Computed values

- gadolinium magnesium iridium oxide Gd₂MgIrO₆ (space group P2₁/c): r²SCAN first-stage gravimetric O₂ release capacity 5.1 %
- ordered Hg₀.₂₅Cd₀.₇₅O (space group Pmn2₁): r²SCAN first-stage gravimetric O₂ release capacity 2.7 %
- ZnAg₂SiO₄ (space group Pc): HSE first-stage gravimetric O₂ release capacity 4.3 %
- MgAg₂GeO₄ (space group I4̄): HSE first-stage gravimetric O₂ release capacity 4.2 %
- tin tungsten oxide Sn₃WO₆ (space group C2/c): HSE first-stage gravimetric O₂ release capacity 5.0 %
- aluminum titanium oxide AlTi₂O₅ (space group Cmcm): r2SCAN+U first-stage gravimetric O₂ release capacity 3.2 %
- TiGeO4 (space group Cmmm): r²SCAN first-stage gravimetric O₂ release capacity 17.3 %
- V4Si4O13 (space group P-1): r2SCAN+U first-stage gravimetric O₂ release capacity 3.2 %
- magnesium manganese tungsten oxide Mg₂MnWO₆ (space group R3): r2SCAN+U first-stage gravimetric O₂ release capacity 12.5 %
- yttrium titanium niobium oxide YTiNbO₆ (space group Pna2₁): r2SCAN+U first-stage gravimetric O₂ release capacity 1.6 %
- ordered PbZr₀.₄Ti₀.₆O₃ (space group Pmm2): r2SCAN+U first-stage gravimetric O₂ release capacity 2.0 %
- lanthanum tin oxide La₅Sn₂O₁₂ (space group C2/m): r²SCAN first-stage gravimetric O₂ release capacity 0.7 %
- strontium titanium niobium oxide SrTi₂Nb₂O₆ (space group P4/mmm): r2SCAN+U first-stage gravimetric O₂ release capacity 5.2 %
- HgNaAsO₄ (space group Cmcm): r²SCAN first-stage gravimetric O₂ release capacity 2.2 %
- lead titanium oxide Pb₈Ti₈O₂₃ (space group Pm): r2SCAN+U first-stage gravimetric O₂ release capacity 2.9 %
- magnesium manganese titanium oxide MgMnTi₂O₆ (space group R3): r2SCAN+U first-stage gravimetric O₂ release capacity 7.7 %